Calculated properties

With r2SCAN+rVV10, we obtain for (ethylcyclopentadienyl)(pyrrolyl)ruthenium adsorbed on a full inhibitor layer of acetic acid (bound by AcOH + OH* → C2H3O2* + H2O; 0.7 per nm²) on methyl-functionalized amorphous SiO$_{2}$ (model of SiOCH) with 2.8 Si-CH$_{3}$/nm² and 1.4 OH/nm² (in-plane cell area 1.45 nm²) (remark: one patch of a glass that a learned potential made; the slab may have a lower form) a closest approach of the molecule's H to any surface Si atom of 3.02 angstrom, a vertical distance of the precursor's Ru above the undisturbed layer's highest heavy atom of 0.9 angstrom and a net Bader charge of the adsorbed molecule of 0.01 e. Calculations on (cyclopentadienyl)trimethoxohafnium adsorbed on a full inhibitor layer of acetic acid (bound by AcOH + NH2* → C2H3O2* + NH3; 4.3 per nm²), less one molecule per cell, on a-Si$_{3}$N$_{4}$ with 4.3 NH$_{2}$/nm² and 4.3 NH/nm² (in-plane cell area 1.16 nm²) with r2SCAN+rVV10 (remark: one patch of a glass that a learned potential made; the slab has a lower form) yield a closest approach of the molecule's H to any surface Si atom of 2.93 angstrom, a vertical distance of the precursor's Hf above the undisturbed layer's highest heavy atom of 1.0 angstrom and a net Bader charge of the adsorbed molecule of 0.01 e. Calculations on methylsilane adsorbed on p(2×2) asymmetric-dimer structure of clean Si(100) (in-plane cell area 1.18 nm²) with r2SCAN+rVV10 yield a closest approach of the molecule's H to any surface Si atom of 1.76 angstrom and a maximum relative elongation of the molecule's Si–H bonds on adsorption of 5 %.